{"compound": "Cd3HgS4", "space_group": "R3m, No. 160", "method": "DFT-PBEsol", "strong-absorption onset (α = 10 μm⁻¹) [eV]": 2.241, "reflectivity R(λ = 589 nm) [%]": 23.41, "optical constant n at 589 nm": 2.811, "absorption index k at 589 nm": 0.397, "optical constant n at 193 nm": 1.989, "absorption index k at 193 nm": 1.590}
{"compound": "C20H14F4O4", "space_group": "P-1, No. 2", "system": "at 1 gigapascals", "method": "DD-r2SCANH", "calculated minimum direct energy gap [eV]": 4.843}
{"compound": "Ni3Ga", "space_group": "Fm-3m", "method": "DFT-r2SCAN", "remark": "doubtful", "density of states within about 0.2 eV of the Fermi energy [states/eV per atom]": 0.742}
{"compound": "Sr3PbH2", "space_group": "Cmcm, No. 63", "system": "using the Ca3PbH2 cell parameters", "method": "HISS", "elastic Debye temperature θ_D [K]": 253.4}
{"compound": "MoCu3RuNi3", "space_group": "Cm, No. 8", "method": "vdW-DF-cx", "density of states within about 0.4 eV of the Fermi energy [states/eV per atom]": 1.001}
{"compound": "CaZn2O3", "space_group": "P3m1, No. 156", "system": "at 6 gigapascals", "method": "DFT-PBEsol", "remark": "doubtful", "static ε_r": 9}
{"compound": "CoPtNiSi3", "space_group": "Pmm2, No. 25", "method": "DFT-r2SCAN", "cell parameter a [Å]": 3.725, "cell parameter along the b axis [Å]": 3.796, "lattice constant c [Å]": 5.728, "mass per unit volume [g cm⁻³]": 8.139, "nearest-neighbor distance averaged over all atoms [Å]": 2.320, "d_min(Ni–first shell) [Å]": 2.272}
{"compound": "Ba4Sn3Ge9", "space_group": "Cm", "system": "-1.6% uniaxial strain along [001]", "method": "DFT-r2SCAN", "average volume per atom [Å³/atom]": 26}